Calculated properties

HfTiNb [C2/m] / r2SCAN / Ti quadrupolar coupling constant C_Q (absolute value) 17.4 MHz / highest Ti NQR frequency 3.65 MHz / electric field gradient V_zz at Nb 2.13 ×10²¹ V/m² / EFG asymmetry (Nb) 0.31 / Nb quadrupolar coupling constant C_Q (absolute value) 16.5 MHz / highest Nb NQR frequency 2.72 MHz
orthorhombic Ca₂Ni₂Ge [Fdd2] / r2SCAN / Ni quadrupolar coupling constant C_Q (absolute value) 13.4 MHz / highest Ni NQR frequency 7.14 MHz / electric field gradient V_zz at Ge -5.28 ×10²¹ V/m² / EFG asymmetry (Ge) 0.91 / Ge quadrupolar coupling constant C_Q (absolute value) 25.0 MHz / highest Ge NQR frequency 3.88 MHz
orthorhombic ScHfB₄ [Immm] / r2SCAN / Hf quadrupolar coupling constant C_Q (absolute value) 706 MHz / highest Hf NQR frequency 150 MHz / electric field gradient V_zz at B 0.30 ×10²¹ V/m² / EFG asymmetry (B) 0.01 / B quadrupolar coupling constant C_Q (absolute value) 0.294 MHz / highest B NQR frequency 0.147 MHz
ScNi2Ge [Cmcm] / r2SCAN / Ni quadrupolar coupling constant C_Q (absolute value) 8.62 MHz / highest Ni NQR frequency 4.97 MHz / electric field gradient V_zz at Ge 2.82 ×10²¹ V/m² / EFG asymmetry (Ge) 0.55 / Ge quadrupolar coupling constant C_Q (absolute value) 13.4 MHz / highest Ge NQR frequency 2.17 MHz
C16H12FIO3S [P-1] / r2SCAN+rVV10 / I quadrupolar coupling constant C_Q (absolute value) 1762 MHz / highest I NQR frequency 529 MHz / electric field gradient V_zz at F 27.2 ×10²¹ V/m² / EFG asymmetry (F) 0.21
tetragonal SrMg₂In₂ [I4/mmm] / r2SCAN / Mg quadrupolar coupling constant C_Q (absolute value) 2.13 MHz / highest Mg NQR frequency 0.640 MHz / electric field gradient V_zz at In -2.28 ×10²¹ V/m² / EFG asymmetry (In) 0.00 / In quadrupolar coupling constant C_Q (absolute value) 42.5 MHz / highest In NQR frequency 7.08 MHz
hexagonal Ba₃Ni(CN)₃ [P6₃/m] / r2SCAN / Ni quadrupolar coupling constant C_Q (absolute value) 9.11 MHz / highest Ni NQR frequency 4.55 MHz / electric field gradient V_zz at C -5.58 ×10²¹ V/m² / EFG asymmetry (C) 0.10 / electric field gradient V_zz at N -4.76 ×10²¹ V/m² / EFG asymmetry (N) 0.77
tetragonal Ta₂NbCr [P4/mmm] / r2SCAN / Nb quadrupolar coupling constant C_Q (absolute value) 8.84 MHz / highest Nb NQR frequency 1.47 MHz / electric field gradient V_zz at Cr -0.85 ×10²¹ V/m² / EFG asymmetry (Cr) 0.00 / Cr quadrupolar coupling constant C_Q (absolute value) 3.08 MHz / highest Cr NQR frequency 1.54 MHz
triclinic C₆H₁₄ClGdN₁₀O₇ [P1̄] / r2SCAN+rVV10 / Cl quadrupolar coupling constant C_Q (absolute value) 2.94 MHz / highest Cl NQR frequency 1.60 MHz
monoclinic Cs₂NaMnO₄ [P2₁/m] / r2SCAN+U / Mn quadrupolar coupling constant C_Q (absolute value) 5.05 MHz / highest Mn NQR frequency 1.41 MHz
tetragonal Sr₂Pt₃CuAl₄ [P4̄m2] / r2SCAN / Cu quadrupolar coupling constant C_Q (absolute value) 20.6 MHz / highest Cu NQR frequency 10.3 MHz
orthorhombic V(OH)F [P2₁2₁2₁] / r2SCAN+U / O quadrupolar coupling constant C_Q (absolute value) 6.27 MHz / highest O NQR frequency 1.86 MHz / electric field gradient V_zz at H 3.92 ×10²¹ V/m² / EFG asymmetry (H) 0.03 / H quadrupolar coupling constant C_Q (absolute value) 0.271 MHz / highest H NQR frequency 0.206 MHz
orthorhombic PtInAl [Pnma] / r2SCAN / Al quadrupolar coupling constant C_Q (absolute value) 1.80 MHz / highest Al NQR frequency 0.478 MHz
orthorhombic Ba₂MgSb₂ [Ibam] / r2SCAN+rVV10 / Mg quadrupolar coupling constant C_Q (absolute value) 0.663 MHz / highest Mg NQR frequency 0.179 MHz / electric field gradient V_zz at Sb -4.85 ×10²¹ V/m² / EFG asymmetry (Sb) 0.88 / Sb quadrupolar coupling constant C_Q (absolute value) 63.7 MHz / highest Sb NQR frequency 17.2 MHz
LaRu2Ga2 [I4/mmm] / r2SCAN / Ru quadrupolar coupling constant C_Q (absolute value) 102 MHz / highest Ru NQR frequency 30.6 MHz / electric field gradient V_zz at Ga -2.15 ×10²¹ V/m² / EFG asymmetry (Ga) 0.00 / Ga quadrupolar coupling constant C_Q (absolute value) 8.87 MHz / highest Ga NQR frequency 4.44 MHz
rhombohedral RbNa₂Au₃P₂ [R3̄m] / r2SCAN / Na quadrupolar coupling constant C_Q (absolute value) 0.739 MHz / highest Na NQR frequency 0.369 MHz / electric field gradient V_zz at P -0.65 ×10²¹ V/m² / EFG asymmetry (P) 0.00
LaAcCuSe4 [P21/m] / r2SCAN+rVV10 / Cu quadrupolar coupling constant C_Q (absolute value) 20.6 MHz / highest Cu NQR frequency 11.3 MHz / electric field gradient V_zz at Ac 7.64 ×10²¹ V/m² / EFG asymmetry (Ac) 0.42
tetragonal BaCa₄Au₄ [P4₂/n] / r2SCAN / Ca quadrupolar coupling constant C_Q (absolute value) 1.62 MHz / highest Ca NQR frequency 0.325 MHz
KMnRhCl6 [P312] / r2SCAN+U+rVV10 / Mn quadrupolar coupling constant C_Q (absolute value) 9.22 MHz / highest Mn NQR frequency 2.77 MHz / electric field gradient V_zz at Rh 0.68 ×10²¹ V/m² / EFG asymmetry (Rh) 0.00 / electric field gradient V_zz at Cl 17.0 ×10²¹ V/m² / EFG asymmetry (Cl) 0.58
monoclinic CsMoHP₂O₉ [P2₁/c] / r2SCAN / Mo quadrupolar coupling constant C_Q (absolute value) 4.41 MHz / highest Mo NQR frequency 1.18 MHz / electric field gradient V_zz at H 2.17 ×10²¹ V/m² / EFG asymmetry (H) 0.15 / H quadrupolar coupling constant C_Q (absolute value) 0.150 MHz / highest H NQR frequency 0.118 MHz
orthorhombic ZrTiRu [Imma] / r2SCAN / Ti quadrupolar coupling constant C_Q (absolute value) 20.0 MHz / highest Ti NQR frequency 4.23 MHz / electric field gradient V_zz at Ru -10.0 ×10²¹ V/m² / EFG asymmetry (Ru) 0.20 / Ru quadrupolar coupling constant C_Q (absolute value) 112 MHz / highest Ru NQR frequency 33.2 MHz
rhombohedral Rb₂Eu(CO₃)₂ [R3̄m] / r2SCAN / O quadrupolar coupling constant C_Q (absolute value) 7.58 MHz / highest O NQR frequency 2.01 MHz
tetragonal LaAlSn [I4₁md] / r2SCAN / Al quadrupolar coupling constant C_Q (absolute value) 2.35 MHz / highest Al NQR frequency 0.699 MHz / electric field gradient V_zz at Sn -5.35 ×10²¹ V/m² / EFG asymmetry (Sn) 0.16
rhombohedral VBr₂ [R3̄m] / r2SCAN+U+rVV10 / Br quadrupolar coupling constant C_Q (absolute value) 20.9 MHz / highest Br NQR frequency 10.6 MHz
CaPd2PtB [P4/mmm] / r2SCAN / Pd quadrupolar coupling constant C_Q (absolute value) 94.6 MHz / highest Pd NQR frequency 26.2 MHz / electric field gradient V_zz at B -0.68 ×10²¹ V/m² / EFG asymmetry (B) 0.00 / B quadrupolar coupling constant C_Q (absolute value) 0.669 MHz / highest B NQR frequency 0.335 MHz
Ni14CuGe [Amm2] / r2SCAN / Ge quadrupolar coupling constant C_Q (absolute value) 10.7 MHz / highest Ge NQR frequency 1.77 MHz
Sr4Fe3MoO12 [P4/mmm] / r2SCAN+U / Mo quadrupolar coupling constant C_Q (absolute value) 0.504 MHz / highest Mo NQR frequency 0.151 MHz
monoclinic Au₅In₂Ge₂ [C2/m] / r2SCAN / Ge quadrupolar coupling constant C_Q (absolute value) 7.96 MHz / highest Ge NQR frequency 1.25 MHz
tetragonal La₂MgNi₄Ga₃ [P4̄m2] / r2SCAN / Mg quadrupolar coupling constant C_Q (absolute value) 1.84 MHz / highest Mg NQR frequency 0.552 MHz
tetragonal Na₂BaTiO₄ [I4̄2m] / r2SCAN / Ba quadrupolar coupling constant C_Q (absolute value) 28.2 MHz / highest Ba NQR frequency 14.1 MHz / electric field gradient V_zz at Ti 0.87 ×10²¹ V/m² / EFG asymmetry (Ti) 0.00 / Ti quadrupolar coupling constant C_Q (absolute value) 5.18 MHz / highest Ti NQR frequency 1.11 MHz
hexagonal ReB₂ / r2SCAN / B quadrupolar coupling constant C_Q (absolute value) 0.598 MHz / highest B NQR frequency 0.299 MHz
orthorhombic Rb₂Zn₃S₄ [Ibam] / r2SCAN / S quadrupolar coupling constant C_Q (absolute value) 6.11 MHz / highest S NQR frequency 3.38 MHz